When a neutral gold-site vacancy (VAu) in HfAuZn4 (#191) (36-atom cell, from the pure elements) is calculated with HSE06 (remark: doubtful: it includes the strain energy of another functional's geometry), the energy of formation is 1.84 eV.
We ran r2SCAN+rVV10 on a neutral Ru-on-Rh antisite in RuRh4 (C2/m) (30-atom cell, Rh-rich) and found that its energy of formation is 0.00 eV.
When a neutral zinc self-interstitial (Zn_i) in Sr3Pt7Zn2 (#12) (48-atom cell, from the pure elements) is calculated with HSE06 (remark: doubtful: it includes the strain energy of another functional's geometry), the energy of formation is 2.51 eV.
We ran MACE-MPA-0+D3(BJ) (machine-learned potential) on a neutral tellurium antisite on the selenium site (TeSe) (site 2 of 3) in In2Ga2Se3Te (#8) (48-atom cell, from the pure elements) and found that its energy of formation is 0.64 eV.
We ran HSE06 on a neutral Se vacancy in Ag3SeF2 (Immm) (30-atom cell, from the pure elements) (remark: doubtful: it includes the strain energy of another functional's geometry) and found that its energy of formation is 0.38 eV.
When a neutral nitrogen-site vacancy (VN) (next to 4 Ga) in InGa2N2As (#156) (48-atom cell, from the pure elements) is calculated with PBEsol (remark: doubtful), the energy of formation is 0.83 eV.
We ran PET-MAD-S 1.6 (machine-learned potential) on a neutral rhodium antisite on the platinum site (RhPt) in RhPtAl2 (#65) (32-atom cell, from the pure elements) and found that its energy of formation is -0.28 eV.
We ran LDA on a neutral strontium-site vacancy (VSr) (site 1 of 2) in Sr3TaTi2O9 (#164) (30-atom cell, from the pure elements) (remark: doubtful: it includes the strain energy of another functional's geometry) and found that its energy of formation is 4.61 eV.
We ran MACE-MPA-0 (machine-learned potential) on a neutral interstitial lithium atom (Li_i) in RbNaPtAs2 (#15) (30-atom cell, from the pure elements) and found that its energy of formation is 0.27 eV.
When a neutral Ti vacancy in Ti3TaN (Pm-3m) (40-atom cell, from the pure elements) is calculated with GAM (remark: doubtful: it includes the strain energy of another functional's geometry), the energy of formation is 5.00 eV.
When a neutral selenium-site vacancy (VSe) (site 2 of 2) in Zn6S2Se3Te (#115) (24-atom cell, from the pure elements) is calculated with r2SCAN, the energy of formation is 3.75 eV.
We ran MS1 on a neutral antimony antisite on the phosphorus site (SbP) (site 1 of 5) in ordered InP0.625Sb0.375 (#8) (32-atom cell, from the pure elements) (remark: doubtful: it includes the strain energy of another functional's geometry) and found that its energy of formation is 0.44 eV.
When a neutral germanium antisite on the aluminum site (GeAl) in Co2AlGe (#225) (32-atom cell, from the pure elements) is calculated with r2SCAN, the energy of formation is 1.42 eV.
We ran LDA on a neutral tellurium-site vacancy (VTe) (site 1 of 5) in Bi3SbSTe5 (#8) (30-atom cell, from the pure elements) and found that its energy of formation is 1.61 eV.
When a neutral interstitial hydrogen atom (H_i) in LaNiO6At (#149) (27-atom cell, from the pure elements) is calculated with HSE06 (remark: doubtful: it includes the strain energy of another functional's geometry), the energy of formation is 2.43 eV.
When a neutral antimony antisite on the bromine site (SbBr) in La5Sb3Br (#193) (36-atom cell, from the pure elements) is calculated with HSE06 (remark: doubtful: it includes the strain energy of another functional's geometry), the energy of formation is 1.37 eV.
We ran HSE06 on a neutral cadmium antisite on the sodium site (CdNa) (site 2 of 2) in Na2CdSnCl6 (#146) (30-atom cell, from the pure elements) (remark: doubtful: it includes the strain energy of another functional's geometry) and found that its energy of formation is 3.33 eV.
We ran PBEsol on a neutral indium-site vacancy (VIn) (site 4 of 4) in In4GaAl3N8 (#8) (32-atom cell, from the pure elements) and found that its energy of formation is 5.95 eV.
We ran r2SCAN+rVV10 on a neutral Sb-on-As antisite (site 2 of 3) in In8PAs3Sb4 (R3m) (48-atom cell, from the pure elements) (remark: doubtful: it includes the strain energy of another functional's geometry) and found that its energy of formation is 0.25 eV.
When a neutral oxygen-site vacancy (VO) (2-fold site) in Al3PO7 (#160) (33-atom cell, from the pure elements) is calculated with PBEsol+D3 (remark: doubtful: it includes the strain energy of another functional's geometry), the energy of formation is 4.62 eV.
We ran r2SCAN on a neutral iridium-site vacancy (VIr) in La2Ir3Ga (#166) (24-atom cell, from the pure elements) and found that its energy of formation is 1.75 eV.
When a neutral gallium antisite on the palladium site (GaPd) in HfRuPdGa (#119) (32-atom cell, from the pure elements) is calculated with r2SCAN, the energy of formation is 1.83 eV.
When a neutral silicon antisite on the nitrogen site (SiN) (site 1 of 2) in Hf4SiN3 (#194) (64-atom cell, from the pure elements) is calculated with r2SCAN (remark: doubtful), the energy of formation is 5.73 eV.
We ran PBEsol on a neutral aluminum antisite on the arsenic site (AlAs) (site 1 of 3) in Al7P2As3Sb2 (#160) (56-atom cell, from the pure elements) (remark: doubtful) and found that its energy of formation is 3.28 eV.